First-principles data

Co3Ni3Pt2 in R3m / BEEF-vdW / net spin moment 1.02 Bohr magnetons per atom